{"compound": "KHfO(AsO4)", "space_group": "C2/c", "method": "r2SCAN", "conduction-band density-of-states effective mass [m0]": 0.53, "effective density of states at the conduction band edge at room temperature [per cm³]": 9.7e+18, "energy difference between the first and second conduction bands [eV]": 1.32, "effective mass of holes [m0]": 0.84, "effective hole mass for density of states calculations [m0]": 8.5, "effective density of states for holes at room temperature [per cm³]": 6.2e+20}
{"compound": "Ni3(P2O7)2", "space_group": "P1", "method": "r²SCAN+U", "conduction-band density-of-states effective mass [m0]": 8.8, "effective density of states at the conduction band edge at room temperature [per cm³]": 6.6e+20, "energy separation to the next conduction band of the same spin [eV]": 0.08, "effective mass of holes [m0]": 40, "effective hole mass for density of states calculations [m0]": 11, "effective density of states for holes at room temperature [per cm³]": 8.6e+20}
{"compound": "Cd2Zn2TeSe3", "space_group": "C2", "method": "r²SCAN+rVV10", "conduction-band density-of-states effective mass [m0]": 0.11, "effective density of states at the conduction band edge at room temperature [per cm³]": 8.9e+17, "energy difference between the first and second conduction bands [eV]": 1.73, "effective mass of holes [m0]": 0.60, "effective hole mass for density of states calculations [m0]": 0.92, "effective density of states for holes at room temperature [per cm³]": 2.2e+19}
{"compound": "LiGeVO5", "space_group": "P21/m", "method": "r2SCAN", "conduction-band density-of-states effective mass [m0]": 9.0, "effective density of states at the conduction band edge at room temperature [per cm³]": 6.7e+20, "energy difference between the first and second conduction bands [eV]": 0.00, "effective mass of holes [m0]": 2.3, "effective hole mass for density of states calculations [m0]": 2.9, "effective density of states for holes at room temperature [per cm³]": 1.3e+20}
{"compound": "Ca6Al3Si8N18", "space_group": "P1", "method": "r2SCAN", "conduction-band density-of-states effective mass [m0]": 4.2, "effective density of states at the conduction band edge at room temperature [per cm³]": 2.2e+20, "energy separation to the next conduction band of the same spin [eV]": 3.03, "exchange splitting between the conduction band minima of the two spin channels [eV]": 3.09, "effective mass of holes [m0]": 3.5, "effective hole mass for density of states calculations [m0]": 3.5}
{"compound": "A-type Y2O3", "method": "r2SCAN", "conduction-band density-of-states effective mass [m0]": 1.3, "effective density of states at the conduction band edge at room temperature [per cm³]": 3.8e+19, "energy difference between the first and second conduction bands [eV]": 1.53, "effective mass of holes [m0]": 1.2, "effective hole mass for density of states calculations [m0]": 1.2, "effective density of states for holes at room temperature [per cm³]": 3.3e+19}
{"compound": "pirquitasite (Ag2ZnSnS4)", "space_group": "I-4", "method": "r2SCAN", "conduction-band density-of-states effective mass [m0]": 0.16, "effective density of states at the conduction band edge at room temperature [per cm³]": 1.7e+18, "energy difference between the first and second conduction bands [eV]": 1.92, "effective mass of holes [m0]": 0.80, "effective hole mass for density of states calculations [m0]": 0.89, "effective density of states for holes at room temperature [per cm³]": 2.1e+19}
{"compound": "Sr2LaPaO6", "space_group": "P2_1/c", "method": "r2SCAN", "conduction-band density-of-states effective mass [m0]": 15, "effective density of states at the conduction band edge at room temperature [per cm³]": 1.4e+21, "energy difference between the first and second conduction bands [eV]": 0.00, "effective mass of holes [m0]": 2.7, "effective hole mass for density of states calculations [m0]": 5.3, "effective density of states for holes at room temperature [per cm³]": 3e+20}
{"compound": "ZrOS", "space_group": "P2_13", "method": "r2SCAN", "conduction-band density-of-states effective mass [m0]": 4.3, "effective density of states at the conduction band edge at room temperature [per cm³]": 2.2e+20, "energy difference between the first and second conduction bands [eV]": 0.00, "effective mass of holes [m0]": 1.2, "effective hole mass for density of states calculations [m0]": 2.4, "effective density of states for holes at room temperature [per cm³]": 9.1e+19}
{"compound": "HoMoO4Cl", "space_group": "C2/m", "method": "r2SCAN", "conduction-band density-of-states effective mass [m0]": 1.5, "effective density of states at the conduction band edge at room temperature [per cm³]": 4.7e+19, "energy difference between the first and second conduction bands [eV]": 0.35, "effective mass of holes [m0]": 1.7, "effective hole mass for density of states calculations [m0]": 9.5, "effective density of states for holes at room temperature [per cm³]": 7.3e+20}
{"compound": "Co3OF5", "space_group": "Pmn2_1", "method": "r²SCAN+U", "conduction-band density-of-states effective mass [m0]": 18, "effective density of states at the conduction band edge at room temperature [per cm³]": 1.8e+21, "energy separation to the next conduction band of the same spin [eV]": 0.21, "effective mass of holes [m0]": 19, "effective hole mass for density of states calculations [m0]": 16, "effective density of states for holes at room temperature [per cm³]": 1.5e+21}
{"compound": "NaIn2TiI6", "space_group": "P1", "method": "r²SCAN+U+rVV10", "conduction-band density-of-states effective mass [m0]": 2.4, "effective density of states at the conduction band edge at room temperature [per cm³]": 9.2e+19, "energy separation to the next conduction band of the same spin [eV]": 0.08, "exchange splitting between the conduction band minima of the two spin channels [eV]": 0.72, "effective mass of holes [m0]": 3.0, "effective hole mass for density of states calculations [m0]": 3.0}
{"compound": "Cs4Ce3YS8", "space_group": "R-3m", "method": "r²SCAN+rVV10", "conduction-band density-of-states effective mass [m0]": 0.87, "effective density of states at the conduction band edge at room temperature [per cm³]": 2e+19, "energy separation to the next conduction band of the same spin [eV]": 0.00, "exchange splitting between the conduction band minima of the two spin channels [eV]": 0.03, "effective hole mass for density of states calculations [m0]": 17, "effective density of states for holes at room temperature [per cm³]": 1.7e+21}
{"compound": "MgNbIrZn", "space_group": "F-43m", "method": "r2SCAN", "conduction-band density-of-states effective mass [m0]": 0.83, "effective density of states at the conduction band edge at room temperature [per cm³]": 1.9e+19, "energy difference between the first and second conduction bands [eV]": 0.18, "effective mass of holes [m0]": 0.64, "effective hole mass for density of states calculations [m0]": 2.9, "effective density of states for holes at room temperature [per cm³]": 1.2e+20}
{"compound": "K2NbBrCl6", "space_group": "P1", "method": "r²SCAN+rVV10", "conduction-band density-of-states effective mass [m0]": 7.4, "effective density of states at the conduction band edge at room temperature [per cm³]": 5e+20, "energy difference between the first and second conduction bands [eV]": 0.02, "effective mass of holes [m0]": 15, "effective hole mass for density of states calculations [m0]": 16, "effective density of states for holes at room temperature [per cm³]": 1.7e+21}
{"compound": "K2NaRhF6", "space_group": "Fm-3m", "method": "r2SCAN", "conduction-band density-of-states effective mass [m0]": 4.7, "effective density of states at the conduction band edge at room temperature [per cm³]": 2.6e+20, "energy difference between the first and second conduction bands [eV]": 0.28, "effective mass of holes [m0]": 9.7, "effective hole mass for density of states calculations [m0]": 29, "effective density of states for holes at room temperature [per cm³]": 3.8e+21}
{"compound": "RaPbTeO6", "space_group": "P312", "method": "r2SCAN", "conduction-band density-of-states effective mass [m0]": 0.44, "effective density of states at the conduction band edge at room temperature [per cm³]": 7.4e+18, "energy difference between the first and second conduction bands [eV]": 2.68, "effective mass of holes [m0]": 5.8, "effective hole mass for density of states calculations [m0]": 16, "effective density of states for holes at room temperature [per cm³]": 1.6e+21}
{"compound": "Ag2PbCl4", "space_group": "C2/m", "method": "r²SCAN+rVV10", "conduction-band density-of-states effective mass [m0]": 1.3, "effective density of states at the conduction band edge at room temperature [per cm³]": 3.8e+19, "energy difference between the first and second conduction bands [eV]": 0.26, "effective mass of holes [m0]": 1.7, "effective hole mass for density of states calculations [m0]": 2.0, "effective density of states for holes at room temperature [per cm³]": 7.2e+19}
{"compound": "Na6ICl5", "space_group": "C2/m", "method": "r²SCAN+rVV10", "conduction-band density-of-states effective mass [m0]": 0.38, "effective density of states at the conduction band edge at room temperature [per cm³]": 5.9e+18, "energy difference between the first and second conduction bands [eV]": 1.70, "effective mass of holes [m0]": 2.6, "effective hole mass for density of states calculations [m0]": 6.0, "effective density of states for holes at room temperature [per cm³]": 3.7e+20}
{"compound": "Tl2TeBr2Cl4", "space_group": "I4/m", "method": "r²SCAN+rVV10", "conduction-band density-of-states effective mass [m0]": 2.2, "effective density of states at the conduction band edge at room temperature [per cm³]": 8.4e+19, "energy difference between the first and second conduction bands [eV]": 0.53, "effective mass of holes [m0]": 2.0, "effective hole mass for density of states calculations [m0]": 2.1, "effective density of states for holes at room temperature [per cm³]": 7.8e+19}
{"compound": "Ca6ZrSe8", "space_group": "Fm-3m", "method": "r²SCAN+rVV10", "conduction-band density-of-states effective mass [m0]": 2.0, "effective density of states at the conduction band edge at room temperature [per cm³]": 7.3e+19, "energy difference between the first and second conduction bands [eV]": 0.00, "effective mass of holes [m0]": 1.0, "effective hole mass for density of states calculations [m0]": 2.0, "effective density of states for holes at room temperature [per cm³]": 7.1e+19}
{"compound": "K2TeF6", "space_group": "P42/mnm", "method": "r2SCAN", "conduction-band density-of-states effective mass [m0]": 12, "effective density of states at the conduction band edge at room temperature [per cm³]": 1.1e+21, "energy difference between the first and second conduction bands [eV]": 0.00, "effective mass of holes [m0]": 12, "effective hole mass for density of states calculations [m0]": 20, "effective density of states for holes at room temperature [per cm³]": 2.2e+21}
{"compound": "Ba3In2PuO9", "space_group": "P-3m1", "method": "r2SCAN", "conduction-band density-of-states effective mass [m0]": 13, "effective density of states at the conduction band edge at room temperature [per cm³]": 1.2e+21, "energy separation to the next conduction band of the same spin [eV]": 0.00, "effective mass of holes [m0]": 17, "effective hole mass for density of states calculations [m0]": 11, "effective density of states for holes at room temperature [per cm³]": 8.7e+20}
{"compound": "alpha-FeSO4", "space_group": "Cmcm", "method": "r²SCAN+U", "conduction-band density-of-states effective mass [m0]": 10, "effective density of states at the conduction band edge at room temperature [per cm³]": 8.2e+20, "energy separation to the next conduction band of the same spin [eV]": 0.05, "effective hole mass for density of states calculations [m0]": 26, "effective density of states for holes at room temperature [per cm³]": 3.3e+21, "energy separation to the next valence band of the same spin [eV]": 0.03}
{"compound": "Na3Li3In2F12", "space_group": "Ia-3d", "method": "r2SCAN", "conduction-band density-of-states effective mass [m0]": 0.66, "effective density of states at the conduction band edge at room temperature [per cm³]": 1.4e+19, "energy difference between the first and second conduction bands [eV]": 1.20, "effective mass of holes [m0]": 11, "effective hole mass for density of states calculations [m0]": 15, "effective density of states for holes at room temperature [per cm³]": 1.4e+21}
{"compound": "C18H14N2", "space_group": "P21", "method": "r²SCAN+rVV10", "conduction-band density-of-states effective mass [m0]": 15, "effective density of states at the conduction band edge at room temperature [per cm³]": 1.5e+21, "energy difference between the first and second conduction bands [eV]": 0.00, "effective mass of holes [m0]": 12, "effective hole mass for density of states calculations [m0]": 13, "effective density of states for holes at room temperature [per cm³]": 1.2e+21}
{"compound": "Na2AgF4", "space_group": "P2_1/c", "method": "r2SCAN", "conduction-band density-of-states effective mass [m0]": 26, "effective density of states at the conduction band edge at room temperature [per cm³]": 3.3e+21, "energy separation to the next conduction band of the same spin [eV]": 0.00, "effective mass of holes [m0]": 28, "effective hole mass for density of states calculations [m0]": 27, "effective density of states for holes at room temperature [per cm³]": 3.5e+21}
{"compound": "NaAg2ScBr6", "space_group": "R3", "method": "r²SCAN+rVV10", "conduction-band density-of-states effective mass [m0]": 9.0, "effective density of states at the conduction band edge at room temperature [per cm³]": 6.8e+20, "energy difference between the first and second conduction bands [eV]": 0.02, "effective mass of holes [m0]": 2.1, "effective hole mass for density of states calculations [m0]": 8.9, "effective density of states for holes at room temperature [per cm³]": 6.6e+20}
{"compound": "K3PaSn2O6", "space_group": "P-3m1", "method": "r2SCAN", "conduction-band density-of-states effective mass [m0]": 6.4, "effective density of states at the conduction band edge at room temperature [per cm³]": 4e+20, "energy difference between the first and second conduction bands [eV]": 0.01, "effective mass of holes [m0]": 2.0, "effective hole mass for density of states calculations [m0]": 2.1, "effective density of states for holes at room temperature [per cm³]": 7.5e+19}
{"compound": "Rb2VF5", "space_group": "P4/mmm", "method": "r²SCAN+U", "conduction-band density-of-states effective mass [m0]": 28, "effective density of states at the conduction band edge at room temperature [per cm³]": 3.7e+21, "energy separation to the next conduction band of the same spin [eV]": 1.23, "energy separation to the next valence band of the same spin [eV]": 0.00}
{"compound": "CaHgGa2Cl8", "space_group": "R-3", "method": "r²SCAN+rVV10", "conduction-band density-of-states effective mass [m0]": 5.6, "effective density of states at the conduction band edge at room temperature [per cm³]": 3.3e+20, "energy difference between the first and second conduction bands [eV]": 0.03, "effective mass of holes [m0]": 8.3, "effective hole mass for density of states calculations [m0]": 15, "effective density of states for holes at room temperature [per cm³]": 1.5e+21}
{"compound": "Na2CeAcS4", "space_group": "P2/m", "method": "r²SCAN+rVV10", "conduction-band density-of-states effective mass [m0]": 7.2, "effective density of states at the conduction band edge at room temperature [per cm³]": 4.8e+20, "energy separation to the next conduction band of the same spin [eV]": 0.02, "exchange splitting between the conduction band minima of the two spin channels [eV]": 0.13, "effective hole mass for density of states calculations [m0]": 16, "effective density of states for holes at room temperature [per cm³]": 1.6e+21}